Computed values

SG4 gives a Hf dopant on a Ta site (15-fold site) in orthorhombic AlCTa$_{3}$ (Cmcm) (8.33% Hf) a N(E) within ~0.4 eV of E$_{F}$ of 0.404 states/eV per atom.
DFT-r2SCAN predicts that a Mn dopant on a Cu site in tetragonal Al$_{5}$CuHf (P4/mmm) (1 in 4) has a cell parameter a of 4.128 Å, a c of 6.703 Å, an average bond length at the dopant site (8 nearest neighbors) of 2.420 Å and a relative change in volume per atom of -0.549 %.